Simulation summary

Within sX-LDA, an As-for-Bi substitution (As_{Bi}) in In2PBi in #122 (substituted fraction x = 1/8) (remark: doubtful: the k-points may have missed a band edge, or a crossing of bands) is found to have a computed gap between filled and empty levels of 0.068 eV. Within r²SCAN, a Hf-for-Cd substitution (Hf_{Cd}) in CdSe in #225 (doped with 3.7% hafnium) is found to have a computed gap between filled and empty levels of 0.000 eV. Within AM05, IrRh5S8 in #119 is found to have a computed gap between filled and empty levels of 0.000 eV. A Nb-for-Hf substitution (Nb_{Hf}) in Zn2HfO4 in #55 (substituted fraction x = 1/4) was studied in HSE12, where its computed gap between filled and empty levels equals 2.380 eV, its net spin moment of the cell equals 1 μB and its largest spin moment on one atom equals 0.789 μB. Within DD-r²SCANH, a Pb-for-Al substitution (Pb_{Al}) (site 3 of 3) in Al4CO4 in #36 (doped with 3.12% lead) is found to have a computed gap between filled and empty levels of 3.304 eV, a net spin moment of the cell of 1 μB and a largest spin moment on one atom of 0.260 μB. A vanadium-for-Zn substitution (site 2 of 2) in 4H-ZnS in #186 (substituted fraction x = 1/16) was studied in HSE06, where its computed gap between filled and empty levels equals 0.431 eV, its net spin moment of the cell equals 3 μB and its largest spin moment on one atom equals 2.536 μB. A neutral Fe antisite on the Ti site (Fe_{Ti}) (site 1 of 2) in Ti2Fe2Rh2GaAl in #115 (32-atom simulation cell) was studied in PBEsol (remark: doubtful: the moment doesn't fit the electron count, so bands are partly filled on this k-mesh), where its computed gap between filled and empty levels equals 0.000 eV. Within mBJ, a C-for-N substitution (C_{N}) (site 4 of 5) in Ga5AlN5P in #8 (doped with 20% carbon) is found to have a computed gap between filled and empty levels of 0.000 eV. Within HSE06, an Al-for-Ni substitution (Al_{Ni}) in BaTiNiP2 in #119 (substituted fraction x = 1/5) (remark: doubtful: the moment doesn't fit the electron count, so bands are partly filled on this k-mesh) is found to have a computed gap between filled and empty levels of 0.000 eV, a net spin moment of the cell of 1.255 μB and a largest spin moment on one atom of 0.191 μB. Within N12-SX, a vanadium-for-Sn substitution in Ba3Sn2O7 in #139 (substituted fraction x = 1/4) is found to have a computed gap between filled and empty levels of 3.046 eV, a net spin moment of the cell of 1 μB and a largest spin moment on one atom of 0.928 μB. Within HSE06, an Y-for-Pd substitution (Y_{Pd}) in pyrite-type PdN2 in #205 (doped with 12.5% yttrium) is found to have a computed gap between filled and empty levels of 0.000 eV. A Ge-for-Se substitution (Ge_{Se}) in 1T-SnSe2 (substituted fraction x = 1/18) was studied in TASK, where its computed gap between filled and empty levels equals 0.000 eV. Ra2PdO3 in #71 was studied in r²SCAN+rVV10, where its computed gap between filled and empty levels equals 0.098 eV. A neutral O vacancy (next to 2 Mn and 2 Ni) in NiMn2O4 in Imma (28-atom cell) was studied in PBEsol, where its computed gap between filled and empty levels equals 0.000 eV. Within HSE06, the neutral H interstitial (H_{i}) in SrMnTeO6 in #149 (27-atom simulation cell) is found to have a computed gap between filled and empty levels of 1.355 eV, a net spin moment of the cell of 8 μB and a largest spin moment on one atom of 2.740 μB. Within rVV10, a neutral Se antisite on the Te site (Se_{Te}) (site 1 of 2) in WMoSSe2Te in #156 (48-atom simulation cell) is found to have a computed gap between filled and empty levels of 0.000 eV. A neutral Cu-on-Sr antisite in SrCuBiS3 in Cmcm (36-atom cell) was studied in HSE06, where its computed gap between filled and empty levels equals 1.123 eV, its net spin moment of the cell equals 1 μB and its largest spin moment on one atom equals 0.389 μB. Within WC, a P-for-C substitution (P_{C}) (site 3 of 3) in Ge3SiC4 in #8 (substituted fraction x = 1/16) is found to have a computed gap between filled and empty levels of 0.000 eV. Within PBEsol, a neutral K-site vacancy (V_{K}) (site 2 of 2) in K2Mn3S4 in #13 (36-atom simulation cell) (remark: not the ground state) is found to have a computed gap between filled and empty levels of 0.000 eV. Within optB86b-vdW, a Ge-for-Ga substitution (Ge_{Ga}) (site 3 of 4) in Ga4Al3N5P2 in #8 (substituted fraction x = 1/8) is found to have a computed gap between filled and empty levels of 0.000 eV. Within HSE06, a C-for-N substitution (C_{N}) (site 1 of 2) in Ti4AlN3 in #194 (doped with 16.7% carbon) is found to have a computed gap between filled and empty levels of 0.000 eV. Within PBEsol, a neutral Ga-on-Al antisite (next to 3 P and 1 Sb) in Ga4Al2P3Sb3 in P3m1 (36-atom cell) is found to have a computed gap between filled and empty levels of 0.000 eV. Within PBEsol, stannite-type Cu2CdSnS4 is found to have a computed gap between filled and empty levels of 0.029 eV. Within HSE12s, an In-for-Si substitution (In_{Si}) in SiP2O7 in #14 (substituted fraction x = 1/4) (remark: doubtful: the k-points may have missed a band edge, or a crossing of bands) is found to have a computed gap between filled and empty levels of 0.036 eV. Within HSE06, a Ga-for-Cd substitution (Ga_{Cd}) in Pb3CdSSe3 in #1 (substituted fraction x = 1/4) is found to have a computed gap between filled and empty levels of 0.000 eV. Within r²SCAN, a Pb-for-Ga substitution (Pb_{Ga}) in InGa4Sb5 in #82 (substituted fraction x = 1/12) is found to have a computed gap between filled and empty levels of 0.000 eV. A Ga-for-Sn substitution (Ga_{Sn}) (site 4 of 4) in Sn4GeS4Se6 in #1 (substituted fraction x = 1/8) was studied in rVV10, where its computed gap between filled and empty levels equals 0.000 eV. A neutral Li-site vacancy (V_{Li}) in Li2CrF6 in #136 (36-atom simulation cell) was studied in r²SCAN, where its computed gap between filled and empty levels equals 0.000 eV. Ga4PAs2Sb in #111 was studied in PBEsol, where its computed gap between filled and empty levels equals 0.111 eV. Within r²SCANh, a Ti-for-In substitution (Ti_{In}) (next to 3 As and 1 Sb) in In8As7Sb in #115 (substituted fraction x = 1/16) is found to have a computed gap between filled and empty levels of 0.625 eV, a net spin moment of the cell of 1 μB and a largest spin moment on one atom of 0.911 μB. Within HSE06, Hg4SSeTe2 in #121 is found to have a computed gap between filled and empty levels of 0.000 eV. Within HSE06, Pb6SbSnS8 in #1 (two solute atoms near each other) is found to have a computed gap between filled and empty levels of 0.000 eV.